gaseous cyclo[C(CCH2)CHCHCHCH] was studied in PBE0-D3(BJ), where its permanent electric dipole moment equals 1.07 D, its orbital energy of the HOMO, ε_HOMO equals -6.38 eV, its calculated HOMO-LUMO gap equals 4.61 eV, its E_ZPE equals 269.4 kJ mol⁻¹ and its S° at 298 K equals 316 J/(mol K).
A Zn atom (bonded to 4 O; to 5 O without the defect; 2.43 Å from the defect) at an O vacancy holding one H (charge +1; as H on metal; the missing O was bonded to 3 In and 1 Zn; nearest metals In at 2.1 Å, In at 2.3 Å, Zn at 2.4 Å, In at 2.7 Å and Zn at 3.1 Å) in a-In–Ga–Zn–O with cation ratio In:Ga:Zn = 4:2:3 was studied in LAK on r²SCAN geometries (remark: such values missed their lab check; a learned potential made the glass), where its electric quadrupole interaction constant C_Q(⁶⁷Zn) equals 39.5 MHz.
The reaction Si-H* + Ru(cymene)(chd) → Si-Ru(chd)(cymene·H)* (Ru(cymene)(chd) = (1,3-cyclohexadiene)(p-cymene)ruthenium) on Si(100)-2×1:H, with a single H on every dimer atom (supercell area of 1.18 nm²) was studied in HSE06-D3(BJ)//r²SCAN+rVV10 (remark: not checked against measurements; the product is barely a minimum), where its energy change of reaction from isolated reactants to adsorbed products equals 0.17 eV.
Within PBE0-D3(BJ)//ωB97X-D3(BJ), the gas-phase EI fragmentation pathway BH2Br + e⁻ → BH2 + Br⁺ + 2e⁻ (remark: not checked against measurements) is found to have a thermochemical onset at 0 K of 16.29 eV.
A carbon–silicon defect pair (C_O–Si_Hf) in ZrHfO4 (No. 7) (ordered phase of the alloy, minimum-energy defect configuration at each q) was studied in DD-r²SCAN (remark: not checked against measurements), where its P_min (q = -2, EF at VBM), lowest principal value of the elastic dipole tensor Pij (P > 0 for expansion) equals 5.7 eV, its intermediate principal value of the elastic dipole tensor (positive = expansive) for charge state -2, Fermi level at the VBM equals 12.0 eV and its largest principal value of the elastic dipole tensor in charge state -2 with the Fermi level at the VBM (positive for lattice expansion) equals 22.3 eV.
One impact of a neutral 25 eV Ar atom on clean (100) surface of Si0.5Ge0.5 with a p(2×2) arrangement of buckled dimers (incident along the normal, aimed at a point 0.1 Å from the highest Si atom, on a line that passes 0.10 Å from Si 0.9 Å below the top and 1.97 Å from Ge 3.1 Å below the top, slab at 0 K, at the moment of the greatest force on the projectile) was studied in r²SCAN molecular dynamics (remark: one trajectory, not a mean), where its force experienced by the projectile equals 42.2 eV/Å, its internuclear distance between the projectile and the closest Si atom equals 1.51 Å, its signed depth of the projectile from the uppermost host atom (positive downward) equals -0.35 Å and its projectile kinetic energy equals 6.28 eV.
An O vacancy holding one H (charge 0; as H on metal; the missing O was bonded to 2 Ga and 2 Zn; nearest metals Zn at 1.9 Å, Zn at 2.0 Å, Ga at 2.4 Å, Ga at 2.4 Å and Zn at 3.1 Å) in gallium zinc oxide (amorphous, 1 Ga per 1 Zn) was studied in HSE06 on r²SCAN geometries (remark: not checked against measurements; a learned potential made the glass; this form is never the stable one in HSE06), where its square root of the second central moment of the full EPR spectrum due to In, Ga and H hyperfine interactions equals 79.4 mT, its standard deviation σ of the entire In, Ga and H hyperfine pattern in ESR after removing the nucleus with the largest contribution equals 3.0 mT and its participation ratio P of the spin distribution (~160-atom cell, whole cell = 1) equals 0.038.
Within ωB97M-V//ωB97X-D3(BJ), the unimolecular decomposition of InCl(OH)2(g) to In(OH)2(g) and Cl(g) (remark: not checked against measurements) is found to have a bond dissociation energy at 0 K of 3.79 eV.
Within scalar-relativistic r²SCAN, a pair of neutral K and Sr atoms in vacuum (unrestricted formalism, lowest electronic state obtained) is found to have an expectation value of the S² operator with the atoms 3.25 Å apart of 0.79, an expectation value of the S² operator with the atoms 3.5 Å apart of 0.79, an expectation value of the S² operator with the atoms 3.75 Å apart of 0.79 and an expectation value of the S² operator with the atoms 4 Å apart of 0.79.
Within r²SCAN-D4//ωB97X-D3(BJ), the gas-phase dissociative ionization e⁻ + GeCl2(SMe2) → GeCl2⁺ + Me2S + 2 e⁻ (remark: not checked against measurements) is found to have a thermochemical onset at 0 K of 10.88 eV.
Within PBEsol, Mg and Ge co-doped wurtzite AlN (25% and 25% of cation sites, respectively) (fully relaxed, single Al24Mg12Ge12N48 SQS, single domain) (remark: not checked against measurements) is found to have a C11 of 311 GPa, a C12 of 118 GPa, a C13 of 95 GPa, a C33 of 303 GPa and a C44 of 91 GPa.
Within ωB97X-D3(BJ), gaseous BH(OtBu)⁺ (singlet, cation of: (tert-butoxo)hydridoboron) is found to have a Hirshfeld charge q(B) of 0.52 e, a Hirshfeld atomic charge of the terminal H on the B centre of 0.07 e and a Hirshfeld (stockholder) charge of the t-butoxy moiety of 0.40 e.
the gas-phase dissociative ionization e⁻ + Ge(OH)(hfac) → Ge(hfac)⁺ + OH + 2 e⁻ (hfac: hexafluoroacetylacetonato) was studied in PBE0-D3(BJ)//ωB97X-D3(BJ) (remark: not checked against measurements), where its thermochemical onset at 0 K equals 10.79 eV.
substitutional Mg on the W site in amorphous W2N (averaged over sites) was studied in RPBE on r²SCAN geometries (remark: not checked against measurements; a learned potential made the glass), where its substitution energy relative to bulk Mg and bulk W equals 0.53 eV.
the reaction 2 Rh(acac)(CO)2(g) + 5 Al(CH3)3(g) → Rh2Al5(s) + 2 CH3CCC(CH3)O(g) + 13/2 C2H2(g) + 6 CO(g) + 17 H2(g) (acac: acetylacetonate) was studied in ωB97M(2) with measured sublimation enthalpies and rev-vdW-DF2's formation energy of the solid (remark: the same calculation in ωB97M-V missed its lab check), where its reaction enthalpy ΔH at T = 298 K equals 22.00 eV.
Within HSE06 on r²SCAN+rVV10 geometries, wurtzite ZnO alloyed with Be at 25% of the cation sites ((0001) film, +1% biaxial strain, one Zn36Be12O48 SQS) (remark: this method missed its lab check) is found to have a calculated Eg (counting any defect levels) of 3.41 eV.
gaseous Nb(OEt) (name: ethoxoniobium) was studied in ωB97M-V//ωB97X-D3(BJ), where its multiplicity of the electronic ground state equals 5.
Within HSE06, Pt on Si's site in beta-Si3N4 (P63/m) (charge +1, spin 1/2, about Cs symmetry) is found to have a N↑ − N↓ summed over all N atoms of 0.57 electrons, a N↑ − N↓ summed over all Pt atoms of 0.39 electrons and a N↑ − N↓ summed over all Si atoms of 0.04 electrons.
Within ωB97X-D3(BJ), gaseous Hf(CH2Ph)Cl3⁺ (doublet, rearranged, cation of: (benzyl)trichlorohafnium) is found to have a ZPE of 3.326 eV.
A tin–hydrogen defect pair (Sn_Ga–H_i) in wurtzite GaN (No. 186) (charge 0, Cs symmetry, local vibrational mode: the highest of 3, mainly a stretch of Sn-H) was studied in r²SCAN, where its KE(defect H)/KE(mode) equals 0.98 and its inclination to the c axis of the motion of the hydrogen atom in the defect equals 73 deg.
Within r²SCAN, an O atom (neighbours Ga at 1.97 Å (which has 5 O), Zn at 1.97 Å (4 O), In at 2.07 Å (4 O), In at 2.56 Å (4 O); 2.75 Å from the defect) at an O vacancy (charge +1; the missing O was bonded to 3 In and 1 Zn; nearest metals Zn at 1.9 Å, In at 2.0 Å, In at 2.4 Å, In at 2.7 Å and Zn at 3.5 Å) in amorphous In-Ga-Zn oxide (In:Ga:Zn = 2:1:1) (remark: not checked against measurements; a learned potential made the glass; this form is never the stable one in HSE06) is found to have a ¹⁷O isotropic hfcc of -45.5 MHz, a ¹⁷O hyperfine coupling Axx (smallest-magnitude principal value) of -31.9 MHz, a ¹⁷O hyperfine coupling Ayy (intermediate-magnitude principal value) of -32.4 MHz and a principal ¹⁷O HFCC (largest in magnitude) of -72.2 MHz.
Within HSE06, a missing zinc atom with 2 added H near the interface of amorphous Al2O3 on amorphous InGaZn4O7 (d_int = 2.4 Å (in a-InGaZn4O7, from interface #1)) (remark: one site in one model; this method missed its lab check) is found to have an isotropic part of the 17O hyperfine tensor at the atom with the largest spin, charge state +1 of -54.1 MHz.
Within RPBE//r²SCAN+rVV10, the reaction O-H* + Sn(NMe2)4 → O-Sn(NMe2)3* + HNMe2 (first ligand exchange) on hydroxylated bixbyite In2O3(111) surface with a bridging OH density of 3.4 nm⁻² (surface supercell of 1.78 nm²) (remark: r2SCAN+rVV10 missed its lab check on barriers; a barrierless path may exist) is found to have a ΔE‡ (from the adsorbed state) of 0.13 eV, an ETS − E(separated reactants) of 1.17 eV, an activation energy of the reverse reaction starting from the adsorbed products of 0.59 eV and an overall barrier height, largest energy difference between any state and a later, higher one, counting desorption of 1.17 eV.
Within HSE06, an antimony substitutional on aluminum in zinc-blende AlAs is found to have an emission linewidth at 300 K for electron capture by the +2 charge state of 0.29 eV.